Simulation summary

crystal & symmetry & case & method & remark & ΔE$_{sub}$ [eV] \\
\hline
half-Heusler TiPtGe & F-43m & Sc substituting for Pt, 1 in 8 & DFT-PBEsol & - & 5.30 \\
Ni3AuO & Pm-3m & N substituting for O, 1 in 7 & SOGGA & doubtful: it includes the strain energy of another functional's geometry & 0.09 \\
K2Na2SSe & P4mm & I substituting for S, 1 in 4 & SevenNet-l3i5 (machine-learned potential) & - & -0.27 \\
Au2 Ba3 P4 Zn2 & P-3m1 & Al substitutional on Zn (Al$_\text{Zn}$), 1 in 8 & DFT (LDA) & doubtful: it includes the strain energy of another functional's geometry & -0.24 \\
Ga2Al2PAs3 & Fmm2 & Si substituting for As (site 1 of 2), 1 in 12 & r2SCAN+D3(BJ)-ATM & - & 2.16 \\
Mn14FeCo & P4/mmm & Cr substituting for Mn (site 1 of 5), 1 in 28 & DFT-PBEsol & doubtful & 0.43 \\
ordered Sn$_{0.2}$Ge$_{0.8}$Se$_{0.4}$Te$_{0.6}$ & R3m & Sb substitutional on Se (Sb$_\text{Se}$) (site 1 of 2), 1 in 8 & DFT-r2SCAN & - & 0.75 \\
Ga12 Pt1 Y4 & Im-3m & In substitutional on Ga (In$_\text{Ga}$) (12-fold site), 1 in 24 & DFT-r2SCAN & - & 0.47 \\
HfNbN2 & P-6m2 & C substituting for N (next to 3 Hf and 3 Nb), 1 in 24 & PET-MAD-S 1.6 (machine-learned potential) & - & 1.47 \\
La4SiAs2Se & P2/m & Sb substituting for Si, 1 in 4 & DFT-PBEsol & - & -1.41 \\
Mo1 O5 Sr2 & C2/m & Y substitutional on Sr (Y$_\text{Sr}$) (6-fold site), 1 in 8 & DFT-HSE06 & - & -1.09 \\
Ga5 N1 Sr6 & R-3c & In substitutional on Ga (In$_\text{Ga}$) (3-fold site), 1 in 10 & DFT-PBEsol & - & 0.01 \\
Al4 Ca1 Ir1 Si2 & P4/mmm & Pb substitutional on Si (Pb$_\text{Si}$), 1 in 8 & DFT-PBEsol & - & 1.25 \\
Sc4In3N7 & R3 & O substituting for N (site 2 of 3), 1 in 14 & optB88-vdW & doubtful: it includes the strain energy of another functional's geometry & -2.20 \\
Cd2 Hg4 Mg1 Te7 & P1 & Ag substitutional on Hg (Ag$_\text{Hg}$) (site 2 of 4), 1 in 8 & DFT-r2SCAN & - & 0.59 \\
hcp aluminum & P6$_3$/mmc & substitutional Sn impurity (Sn$_\text{Al}$), 1 in 48 & r2SCAN+SOC & doubtful: it includes the strain energy of another functional's geometry & 1.19 \\